DFT results

Formula  Symmetry  Case  Theory  Remark  Result  experiment
GeSi2  C2/m  H_i^{0} defect, supercell size: 36 atoms, chemical potential limit: Si-rich  optB86b-vdW  doubtful: it includes the strain energy of another functional's geometry  defect formation energy 1.52 eV  -
cadmium zinc telluride (CdZn2Te3)  P3m1  (11-20)-oriented surface, 6.5 Å thick layer  LDA  -  surface energy 0.39 J/m²  -
zinc indium gallium oxide (Zn2InGa3O8)  Cm  -  PBE  -  mean electron mass 0.18 electron masses  -
InGaAs2  P3m1  neutral Ga vacancy, 36-atom cell, from the pure elements  MACE-MPA-0 (machine-learned potential)  -  defect formation energy 2.08 eV  -
SnPtSe4  -  sheet  GLLB-SC  -  hole mass (harmonic mean over directions) 0.464 m_e  -
TiSiO4  I-4  Ag_Si defect, substituted fraction x = 1/4  PBE  -  mean distance from the doped site to its 4 nearest neighbours 1.975 Å; change in volume per atom -5.776 %  -
rock-salt TiN(001) slab  -  4.2 Å thick layer  RPBE  -  work function 2.42 eV  TiN (Fm-3m): work function = 4.5 eV (approximate value)
VSnS2Se2  Pm  two-dimensional structure, 1-layer-thick film  LDA  doubtful  work function 5.69 eV  -
silver oxide (Ag2O)  P42/nnm  Pt_Ag defect, -0.8% biaxial strain in the (001) plane, 1/16 doping  PBEsol  -  lattice constant a 4.685 Å; lattice constant c 4.718 Å; mean distance from the doped site to its 2 nearest neighbours 1.961 Å; change in volume per atom -2.782 %  -
Cs2TiBrICl4  I4mm  -  HSE06+D3(BJ)-ATM  -  calculated band gap 2.23 eV  -
Sn2SeTe(11-20) slab  R-3m  6.5 Å thick layer  HSEsol  doubtful: the step to a band edge, which was taken from another method's bands, may not hold here  work function 4.63 eV  -
In-Sn compound InSn  P4/mmm  (110)-oriented surface, 7.0 Å thick layer  LDA  -  work function 4.11 eV  -
Zn3S2Se(100) slab  Imm2  3.9 Å thick layer  PBE0@PBE  -  calculated band gap 4.60 eV  -
eta-MgZn2  P63/mmc  -  AM05  doubtful  density of states within about 0.4 eV of the Fermi level 0.269 states/eV per atom  -
titanium chromium oxide (TiCrO4)  Pmn21  -  r2SCAN  -  net moment 0.33 μB per atom  -
aluminum indium nitride (AlIn3N4)  P3m1  -  PBE  -  volume 14.7 Å³ per atom  -
zirconium oxide (ZrO2)  P42/nmc  (100)-oriented surface, 9.0 Å thick layer  HSE06@PBE  -  calculated band gap 4.73 eV  bulk ZrO2 (tetragonal, P42/nmc): band gap = 5.8 eV
wurtzite AlP(10-10) slab  -  16.7 Å thick layer  PBEsol  -  mean distance to the nearest neighbour 2.340 Å; distance between the film's outermost nuclei 14.91 Å; shortest distance between two atoms 2.255 Å  -
Pt-Cu-Al compound PtCuAl4  Cmme  (110)-oriented surface, 6.7 Å thick layer  r2SCAN  doubtful: it includes the strain energy of another functional's geometry  surface energy 1.23 J/m²  -
calcium chloride (CaCl2)  Fm-3m  (111)-oriented surface, 7.6 Å thick layer  r2SCAN  -  electron affinity 1.77 eV  -
Ga2TeSe  P-3m1  two-dimensional structure, N = 2 layers  optB86b-vdW  -  hole mass (harmonic mean over directions) 1.070 m_e  -
Pt3SSe5  P3m1  -  PBE+D3(BJ)  -  density of states within about 0.4 eV of the Fermi level 0.242 states/eV per atom  -
Hf-Au compound Hf2Au  I4/mmm  (001)-oriented surface, 17.3 Å thick layer  r2SCAN  doubtful: it includes the strain energy of another functional's geometry  surface energy 3.01 J/m²  -
Cu-Al compound Cu15Al4  P4/mmm  -  r2SCAN  -  lattice constant a 3.612 Å; lattice constant c 17.92 Å  -